First-principles data

Compound, Space group, System, Functional, Remark, Result, experiment
diamond cubic Si, "Fd-3m, No. 227", "substitutional platinum atom, most favourable atomic arrangement for each defect charge", HSE06, the spin is unsure, (+/0) thermodynamic transition level above the valence band edge 0.33 eV; ∂(ε(+1/0) − E_VBM)/∂P -5 meV/GPa; pressure coefficient of the energy separation from the (+1/0) level up to the CBM -13 meV/GPa, "Si (Fd-3m): defect level above the valence band 0.32 eV (for Pt, donor, deep)"
"Sc/1H-WSe2 monolayer with one upper-face Se monovacancy (one Sc atom, no substrate)", -, -, RPBE on r2SCAN+rVV10 geometries, the same calculation in r2SCAN+rVV10 missed its lab check, "binding energy at the most stable site, relative to the free atom (positive = bound) 3.97 eV; E_TS (through-sheet penetration, free atom = 0) 0.49 eV; energy relative to an adatom on the pristine sheet at its deepest site -3.07 eV; relative energy of the pass-through transition state (zero: adatom on pristine sheet) 1.40 eV", -
gas-phase reaction W(NH2)6 → W(NH2)5 + NH2, -, -, a collision-limit estimate on r2SCAN-D4//PBE0-D3(BJ), not checked against measurements, upper limit of log10 k∞ (k∞ in s⁻¹) at 200 °C -4.5; upper limit of log10 k∞ (k∞ in s⁻¹) at 300 °C -0.2; upper limit of log10 k∞ (k∞ in s⁻¹) at 400 °C 2.8, -
AlCo, "Pm-3m, No. 221", "freestanding (110) thin film (t = 2.4 nm), 12 monolayers", RPBE on rescaled PBEsol geometries, not checked against measurements, energy per atom relative to the bulk crystal at 0 K 0.119 eV atom⁻¹; excess energy per unit nominal surface area at 0 K 1.96 J/m², -